First-principles data

According to r²SCAN+rVV10, the reaction AlCH3(g) + NH2* → NH(AlH(CH3))* (insertion in a surface bond) at a surface Ga atom on (0001) surface of GaN, hydrogen-terminated away from the reaction site (0.75 ML H coverage, H on an adjacent Ga, 1.05 nm² surface cell) (remark: the surface rearranged as it relaxed) has a ZPE(TS) − ZPE(adsorbed state) of -0.18 eV, a zero-point energy correction to the transition-state energy relative to the separated reactants of -0.05 eV, a zero-point vibrational contribution to ΔE<sub>ads</sub> in the pre-reaction state of 0.12 eV and a change in the product's energy relative to the separated reactants on including ZPE of -0.02 eV. At the HSE06 + Boltzmann transport with a constant relaxation time level, intermetallic Y<sub>3</sub>Ru (Pnma) (after r2SCAN structural relaxation, unit cell with c < a < b) (remark: the same calculation in r2SCAN missed its lab check on Hall coefficients for a constant mean free path) shows an ordinary Hall coefficient R<sub>0</sub> at 295 K in a weak field parallel to a (negative for electron-like carriers) of -2.69 ×10⁻¹⁰ m³/C, an ordinary R<sub>H</sub> (B ∥ b, B → 0, 295 K) of -5.04 ×10⁻¹⁰ m³/C, a low-field ordinary Hall coefficient R<sub>H</sub> at 295 K for B ∥ c of 2.88 ×10⁻¹⁰ m³/C and a low-field ordinary Hall constant at 295 K, averaged over field directions (positive if hole-like) of -1.62 ×10⁻¹⁰ m³/C. At the B3LYP-D4/C-PCM level, the second intermediate in the aqueous cleavage of the Si-N bond of Si(NH2)3-NHSi(CH3)3 (a cluster model of SiCN) by water (helped by H3PO4) (3 further explicit waters, etchant at 1 mol/L, associative path; at this point: adduct) shows a Si–N distance to the leaving group of 1.752 Å, a Si–O bond distance (new bond) of 1.676 Å and an angle between the newly bound group and the leaving group at the reaction center of 112 deg. At the r²SCAN level, an O atom (bonded to 1 In, 1 Ga and 1 Zn; 2.28 Å from the defect) at an O vacancy (charge +2; the missing O was bonded to 3 Ga; nearest metals Ga at 1.9 Å, Ga at 1.9 Å, Ga at 2.4 Å, Zn at 2.7 Å and Zn at 3.1 Å) in amorphous InGaZnO_x (In/Ga/Zn molar ratio 1/3/2) (remark: such values missed their lab check; a learned potential made the glass; the sign means little, as η is near 1) shows a NQCC C_Q for ¹⁷O of 5.48 MHz and a quadrupolar asymmetry of 0.91. At the RPBE on rescaled rev-vdW-DF2 geometries level, Br_Ru in the outermost atomic layer of Ru(10-11) (relaxed Br position: off-site) (remark: the same calculation in rev-vdW-DF2 missed its lab check on pure metals) shows an energy to replace one ruthenium atom with bromine, referred to gaseous HBr less half a molecule of H<sub>2</sub> and to solid ruthenium of -0.65 eV and a ΔE<sub>seg</sub> (this site minus the equivalent site at 4.4 Å depth) of -5.39 eV. According to r²SCAN+rVV10, the reaction SiH2Cl2(g) → SiHCl2* + H* (dissociative adsorption; SiHCl2 goes to the Ge atom and H to the Si atom) at the two atoms of one dimer (bare Si and bare Ge) on clean 2×1 surface of pseudomorphic Si<sub>0.75</sub>Ge<sub>0.25</sub>(001) with the Si in-plane lattice parameter (in-plane strain −1.0%) (periodic surface cell, 2.36 nm²) (remark: not checked against measurements; one random arrangement of the alloy) has an adsorption energy prior to reaction, negative for binding of -0.48 eV and a reaction energy relative to the separated reactants of -2.11 eV. According to PBE0-D3(BJ)//ωB97X-D3(BJ), the gas-phase dissociative electron attachment e⁻ + ZnMe2(SMe2) → ZnMe(SMe2)⁻ (as loosely held pieces) + CH3 (remark: not checked against measurements) has a thermochemical threshold at 0 K of 2.29 eV. At the RPBE level, the Al-rich antiphase boundary on (1 0 1) with displacement vector 1/2[1 -1 0] in L12 Al3Li (remark: not checked against measurements) shows an E<sub>APB</sub> with the Al chemical potential fixed at its elemental value of 0.114 J/m2. According to optB88-vdW//rev-vdW-DF2, atomic Ti adsorbed on Si/Ti-terminated C54-TiSi2(131) (axes a < b < c) (remark: the same calculation in rev-vdW-DF2 missed its lab check) has a formation energy with respect to Ti(s) of 0.27 eV. According to ωB97M-V//r²SCAN+rVV10, the reaction O-H* + SiCl4 → O-SiCl3* + HCl on amorphous Si<sub>2</sub>N<sub>2</sub>O with surface coverages of 1.7 nm⁻² for NH<sub>2</sub>, 3.4 nm⁻² for OH and 3.4 nm⁻² for NH (simulation cell cross-section 1.18 nm²) (remark: r2SCAN+rVV10 missed its lab check on barriers; its edge-sharing tetrahedra may be unusually reactive; one patch of a glass that a learned potential made; the slab has a lower form) has an activation barrier from the adsorbed state of 0.53 eV and a ΔE‡ relative to the separated reactants of 0.03 eV. According to r²SCAN ΔSCF on r²SCAN+rVV10 geometries, a surface O atom (bonded to H and 2 Al, and to Al of the adsorbate; donating 2 H bonds to O; 0.2 Å above the adsorbate-free surface's top heavy atom) beside reacted AlMe (turned into CH4Al (with H from the slab, on O)) on hydroxylated α-Al<sub>2</sub>O<sub>3</sub>(0001) (15.3 bridging OH/nm²) (0.73 nm⁻² coverage) (remark: its lab check passed, but had no case like this; other products may be lower) has a binding energy E<sub>b</sub> of the oxygen 1s level with respect to the vacuum level of the surface without adsorbates (calibrated to one measured line) of 536.68 eV, an O 1s core-level shift with respect to the substrate line of 2.44 eV, an initial-state term of ΔE<sub>B</sub>(O 1s) relative to the substrate line of 1.81 eV and a final-state term of ΔE<sub>B</sub>(O 1s) relative to the substrate peak of 0.63 eV. At the r²SCAN+rVV10 level, Si(100)-(2×1):H (one H on each dimer atom) with 6.8 H per nm² replaced by Br (1.18 nm^2 surface supercell) (remark: this method missed its lab check on level shifts) shows an E<sub>vac</sub>(modified) − E<sub>vac</sub>(unmodified), each relative to the potential deep in the slab of 0.84 eV. At the RPBE//rev-vdW-DF2 level, CH<sub>3</sub>NH<sub>2</sub> adsorbed on the Si-terminated (10-11) surface of hexagonal MoSi<sub>2</sub> (remark: the same calculation in rev-vdW-DF2 missed its lab check on binding energies) shows a G<sub>ads</sub> (harmonic), 10 Pa, 200 °C of 0.67 eV, a G<sub>ads</sub> (harmonic), 10 Pa, 300 °C of 0.92 eV and a G<sub>ads</sub> (harmonic), 10 Pa, 400 °C of 1.17 eV. At the harmonic transition-state theory on r²SCAN+rVV10//rev-vdW-DF2 level, *CNH<sub>2</sub> → *CNH + *H on NiSi<sub>2</sub>(111) (Si-terminated) (remark: the same calculation in rev-vdW-DF2 missed its lab check on barriers) shows a log10(k<sub>f</sub>/s⁻¹) at 200 °C of 6.6, a log10(k<sub>f</sub>/s⁻¹) at 300 °C of 7.7, a log10(k<sub>f</sub>/s⁻¹) at 400 °C of 8.5 and a 300 °C reverse rate constant per site at unit coverages, log10(k/s⁻¹) of 4.3. According to rev-vdW-DF2, *CHC → *C2 + *H on Mo<sub>5</sub>Si<sub>3</sub>(110) (Si-terminated) (remark: the barrier may be far too high, as the path may not begin at the reactant's lowest pose) has a C–H distance in the transition state, breaking bond of 1.64 Å, a magnitude of the TS imaginary frequency with the slab atoms held fixed of 939 cm^-1, a transition-state net Bader charge of the adsorbate of -2.32 e and a zero-point energy correction to the forward activation energy of -0.14 eV. According to rev-vdW-DF2, W(CO)<sub>6</sub>/TiN(100), clean surface (coverage 0.86 × 10¹⁴ cm⁻², molecular state) has a shortest C(adsorbate)-Ti(surface) bond length of 2.17 Å. According to r²SCAN, Hf<sub>0.5</sub>Zr<sub>0.5</sub>O<sub>2</sub> (polar orthorhombic Pca2₁) doped with Y on 6.25% of the cation sublattice and charge-balanced by vacancies on 1.56% of O sites ((111) film, +2% biaxial strain, Hf<sub>15</sub>Zr<sub>15</sub>Y<sub>2</sub>O<sub>63</sub> SQS cell, homogeneous polarization switching via the tetragonal phase) (remark: the same calculation in r2SCAN+rVV10 missed its lab check; real films switch at far lower fields) has an ideal coercive field from the steepest point of the switching energy profile, forward of 6.7 MV/cm and an E<sub>c</sub> (intrinsic, max. path slope, backward) of 5.7 MV/cm. According to transition-state theory on HSE06-D3(BJ)//r²SCAN+rVV10, the reaction O-H* + Ru(PhEt)(Et-chd) → O-Ru(Et-chd)(PhEt·H)* (Ru(PhEt)(Et-chd) = (1-ethyl-1,4-cyclohexadiene)(ethylbenzene)ruthenium) on β-Si3N4(0001) with 6.0 OH and 6.0 NH per nm² (1.50 nm² cell, gas at 10 Pa) (remark: r2SCAN+rVV10 missed its lab check on sticking probabilities; a lower path may exist; the slab has a lower form; with estimated vibrations) has a decadic logarithm of the rate coefficient in s⁻¹ for reaction out of the adsorbed state at 250 °C of -1.2. According to HSE06 on r²SCAN geometries, an O atom (bonded to 2 In and 1 Ga; 3.81 Å from the defect) at an O vacancy holding one H (charge -1; as H on metal; the missing O was bonded to 1 In, 1 Ga and 1 Zn; nearest metals In at 1.5 Å, Ga at 1.7 Å, Zn at 1.9 Å, Zn at 3.4 Å and Zn at 3.4 Å) in low-density a-InGaZnO<sub>4</sub> (ρ = 5.24 g/cm³) (remark: such values missed their lab check; a learned potential made the glass; metals trap two of the electrons, and in HSE06 such forms are almost never as stable as charge +1) has a NQCC C_Q for ¹⁷O of 5.67 MHz. According to harmonic transition-state theory on RPBE//rev-vdW-DF2, decomposition of adsorbed (CH3)2NNH2 to adsorbed N(CH3)2 and adsorbed NH2 on Hf/N-terminated HfN(100) (remark: the program warned about an electronic state) has a log10(k<sub>f</sub>/s⁻¹) at 200 °C of 11.5, a log10(k<sub>f</sub>/s⁻¹) at 300 °C of 11.9, a log10(k<sub>f</sub>/s⁻¹) at 400 °C of 12.1, a 300 °C reverse rate constant per site at unit coverages, log10(k/s⁻¹) of -15.6 and a base-10 logarithm of the reactive sticking coefficient at 300 °C of -4.1. At the DD-RSH-CAM level, a substitutional In impurity at the C site in 3C-CSi (F-43m) (remark: a charge may not be stable; an unsure finite-size correction; this method missed its lab check) shows an E(5+/4+) - E<sub>VBM</sub> of 0.06 eV and an E<sub>CBM</sub> - E(5+/4+) of 2.38 eV. At the PBE0-D3(BJ) on r²SCAN+rVV10 geometries level, the reaction Si-C + H2 → Si-H + H-C of one molecule with one Si-C bond in Si<sub>36</sub>N<sub>22</sub>C<sub>28</sub>H<sub>54</sub> model of a-SiCN:H at 39 at% H (at one 1.95 Å Si–C linkage selected for a low-energy saddle point, target Si bonded to 2 N and 2 C, leaving C to 1 H and 3 Si, with Si–C–X angles of 85°, 108° and 122°) (remark: the glass is a bond-switching model) shows a calculated E<sub>g</sub> (Γ point, unreacted cell without the molecule) of 5.46 eV, a calculated Γ-point band gap of the supercell in the pre-reaction complex of 5.49 eV, a calculated HOMO–LUMO gap of the transition-state cell at Γ of 4.16 eV and a calculated product-state energy gap of the cell at the Gamma point of 5.67 eV. According to RPBE//rev-vdW-DF2, the reaction of adsorbed RhCl3 with adsorbed SiH3 to form adsorbed RhCl2 and SiH3Cl on silicon-terminated RhSi(011) (MnP-type structure with b < a < c) (remark: this method puts whole depositions too far uphill) has a reaction energy at infinite separation of the adsorbed species of 0.27 eV. At the scalar-relativistic MP2 level, an isolated pair of neutral Cl and Tc atoms (lowest electronic state found, relative to the separate atoms) (remark: not checked against measurements; less sure, as one determinant describes the pair poorly) shows an E<sub>int</sub> at R = 2 Å of -2.655 eV. At the HSE06 level, wurtzite-type Al<sub>0.75</sub>Sc<sub>0.25</sub>N with magnesium substituted on 8.33% and silicon on 8.33% of the cation sites (zero pressure, one Al<sub>28</sub>Sc<sub>12</sub>Si<sub>4</sub>Mg<sub>4</sub>N<sub>48</sub> SQS) shows a longitudinal bulk acoustic wave velocity along the c axis, open circuit of 9.21 km s⁻¹. At the HSE06 on r²SCAN+rVV10 geometries level, AbA/BcB/CaC-stacked 3-layer WSe<sub>2</sub> (sites labeled bottom to top, uppercase for anions, external vertical electric field D/ε0, upward taken as positive, frozen geometry) (remark: not checked against measurements) shows a perpendicular electronic 2D polarizability α<sub>2D</sub>/ε_0 (slope of potential step vs. external field) of 16.50 Å. According to transition-state theory on optB88-vdW//r²SCAN+rVV10, the reaction O-H* + Mo(C6H6)2 → O-Mo(C6H6)(C6H6·H)* at a full inhibitor layer of acetic acid (bound by AcOH + OH* → C2H3O2* + H2O; 3.4 per nm²) on amorphous SiO<sub>2</sub> with 4.1 OH per 100 Å² of surface (surface cell area 1.45 nm², p = 10 Pa) (remark: not checked against measurements; one patch of a glass that a learned potential made; the slab has a lower form; with estimated vibrations) has a decadic logarithm of the rate coefficient in s⁻¹ for reaction out of the adsorbed state at 250 °C of -11.4. At the transition-state theory on r²SCAN+rVV10 level, the reaction Hf(NMe2)4 → HfC8H24N4(H2)* (in which the surface's O-H bond parts, with what it took from the surface in brackets; Hf(NMe2)4 = tetrakis(dimethylamido)hafnium) at a full inhibitor layer of bis(dimethylamino)dimethylsilane (bound by SiMe2(NMe2)2 + H* → SiC4H12N* + C2H7N; 3.1 per nm²), less one molecule per cell, on amorphous Ta<sub>2</sub>O<sub>5</sub> with 4.7 OH per 100 Å² of surface (surface cell area 1.27 nm², p = 10 Pa) (remark: not checked against measurements; a lower path may exist; from a constrained structure, not a true saddle; one patch of a glass that a learned potential made; the slab has a lower form; with estimated vibrations) shows a log10 of the pre-exponential factor for the reaction from the adsorbed state in s⁻¹ at 250 °C of 8.5 and a decadic logarithm of the rate coefficient in s⁻¹ for reaction out of the adsorbed state at 250 °C of -0.2. According to binary-encounter-Bethe (BEB) theory on Hartree-Fock orbitals with an ωB97M-V threshold, gaseous Zn(acac) (name: (acetylacetonato)zinc) (remark: not checked against measurements) has a maximum total electron-impact ionization cross section of 16.0 Å² and an electron energy at the peak of the ionisation cross section of 84 eV. According to r²SCAN on HSE06 geometries, a substitutional C impurity at the O site in wurtzite OZn (charge 0, spin 1, about C1 symmetry, nucleus: O with 4 Zn at 1.98 to 2.01 Å, 3.15 Å from the atom with the most spin) (remark: the sign means little, as η is near 1) has a ¹⁷O quadrupole coupling constant of -0.30 MHz. According to r²SCAN, an O atom (bonded to 3 Ga; 3.38 Å from the defect) at interstitial H (charge +1; as a hydroxyl; nearest metals Ga at 2.3 Å, In at 2.5 Å, Ga at 2.7 Å, Ga at 2.8 Å and In at 3.1 Å) in non-crystalline In-Ga oxide of metal composition In:Ga = 1:2 (remark: such values missed their lab check; a learned potential made the glass; the sign means little, as η is near 1) has a NQCC C_Q for ¹⁷O of 4.61 MHz and a quadrupolar asymmetry of 0.96. According to RPBE on r²SCAN+rVV10 geometries, an orthorhombic (Pca2_1) Hf<sub>0.5</sub>Zr<sub>0.5</sub>O<sub>2</sub>(001) ferroelectric capacitor with Mo(110) electrodes at zero bias (8 cation planes thick, ordered alloy, bcc Mo strained to fit the film, abrupt single-domain model, polarization counted from cubic fluorite, with Ta in place of all the outermost cations and 1/2 O added for each outermost cation at its top interface, at the top electrode) (remark: the same calculation in r2SCAN+rVV10 missed its lab check; includes any change in the interface's bonding) has a ferroelectric modulation of the electron barrier height (polarisation away from minus towards the electrode) of 0.73 eV.